Simulation summary

GFN1-xTB (tight binding) run on Mo3S3Se2Te (space group P3m1) (remark: doubtful: it relaxed to a cell whose proportions differ from the given one's by over 8%) finished: N(E) within ~0.2 eV of E_F = 0.578 states/eV per atom, VRH shear modulus G = 25.12 GPa, E_VRH = 63.84 GPa, stiffness matrix element C11 = 90.28 GPa, stiffness matrix element C12 = 9.30 GPa, stiffness matrix element C13 = 31.66 GPa